{"formula": "GaBP2", "sg": "R3m", "xc": "r2SCAN", "hole mass (harmonic mean over directions) [m_e]": 0.260}
{"formula": "MgSnO3", "sg": "R32", "xc": "PBE+D3", "remark": "doubtful", "hole mass (harmonic mean over directions) [m_e]": 2.274}